- CaCoC (P21/c): DFT-r2SCAN interband part of Im ε(ω) at a photon energy of 0.5 eV 22, interband part of Im ε(ω) at a photon energy of 0.75 eV 32, interband part of Im ε(ω) at a photon energy of 1 eV 24, interband part of Im ε(ω) at a photon energy of 1.25 eV 23, interband part of Im ε(ω) at a photon energy of 1.5 eV 18, interband part of Im ε(ω) at a photon energy of 2 eV 14
- HfZr2In (P4/mmm): DFT-r2SCAN interband part of Im ε(ω) at a photon energy of 3 eV 14, interband part of Im ε(ω) at a photon energy of 5 eV 6.3
- Ta2Cr3Si (R-3m, No. 166): DFT-r2SCAN interband part of Im ε(ω) at a photon energy of 0.5 eV 74, interband part of Im ε(ω) at a photon energy of 0.75 eV 53, interband part of Im ε(ω) at a photon energy of 1 eV 46, interband part of Im ε(ω) at a photon energy of 1.25 eV 44, interband part of Im ε(ω) at a photon energy of 1.5 eV 40, interband part of Im ε(ω) at a photon energy of 2 eV 31
- SrPt5Si3 (Cmcm, No. 63): DFT-r2SCAN interband part of Im ε(ω) at a photon energy of 0.5 eV 48, interband part of Im ε(ω) at a photon energy of 0.75 eV 33, interband part of Im ε(ω) at a photon energy of 1 eV 27, interband part of Im ε(ω) at a photon energy of 1.25 eV 22, interband part of Im ε(ω) at a photon energy of 1.5 eV 21, interband part of Im ε(ω) at a photon energy of 2 eV 19
- YPd4Sn (Pbam, No. 55): DFT-r2SCAN interband part of Im ε(ω) at a photon energy of 0.5 eV 95, interband part of Im ε(ω) at a photon energy of 0.75 eV 56, interband part of Im ε(ω) at a photon energy of 1 eV 31, interband part of Im ε(ω) at a photon energy of 1.25 eV 24, interband part of Im ε(ω) at a photon energy of 1.5 eV 20, interband part of Im ε(ω) at a photon energy of 2 eV 15
- VCrMn2 (P4/mmm, No. 123): DFT-r2SCAN interband part of Im ε(ω) at a photon energy of 0.5 eV 22, interband part of Im ε(ω) at a photon energy of 0.75 eV 14, interband part of Im ε(ω) at a photon energy of 1 eV 11, interband part of Im ε(ω) at a photon energy of 1.25 eV 15, interband part of Im ε(ω) at a photon energy of 1.5 eV 18, interband part of Im ε(ω) at a photon energy of 2 eV 18
- MnCo2PtN (P4/mmm): DFT-r2SCAN interband part of Im ε(ω) at a photon energy of 0.5 eV 28, interband part of Im ε(ω) at a photon energy of 0.75 eV 32, interband part of Im ε(ω) at a photon energy of 1 eV 35, interband part of Im ε(ω) at a photon energy of 1.25 eV 29, interband part of Im ε(ω) at a photon energy of 1.5 eV 24, interband part of Im ε(ω) at a photon energy of 2 eV 20
- Sr2Ag4Ga3Ge (P-4m2): DFT-r2SCAN interband part of Im ε(ω) at a photon energy of 0.5 eV 76, interband part of Im ε(ω) at a photon energy of 0.75 eV 58, interband part of Im ε(ω) at a photon energy of 1 eV 36, interband part of Im ε(ω) at a photon energy of 1.25 eV 31, interband part of Im ε(ω) at a photon energy of 1.5 eV 21, interband part of Im ε(ω) at a photon energy of 2 eV 12
- neptunium monocarbide (R-3m, No. 166): DFT-r2SCAN interband part of Im ε(ω) at a photon energy of 3 eV 7.8, interband part of Im ε(ω) at a photon energy of 5 eV 9.0
- Ba2Au3Zn2 (Cmcm, No. 63): DFT-r2SCAN interband part of Im ε(ω) at a photon energy of 3 eV 6.0, interband part of Im ε(ω) at a photon energy of 5 eV 5.1
- ScMg2Ni (Cmcm, No. 63): DFT-r2SCAN interband part of Im ε(ω) at a photon energy of 3 eV 9.3, interband part of Im ε(ω) at a photon energy of 5 eV 4.6
- BiRh3O6 (Cmmm, No. 65): DFT-r2SCAN interband part of Im ε(ω) at a photon energy of 0.5 eV 8.1, interband part of Im ε(ω) at a photon energy of 0.75 eV 15, interband part of Im ε(ω) at a photon energy of 1 eV 17, interband part of Im ε(ω) at a photon energy of 1.25 eV 14, interband part of Im ε(ω) at a photon energy of 1.5 eV 8.9, interband part of Im ε(ω) at a photon energy of 2 eV 6.2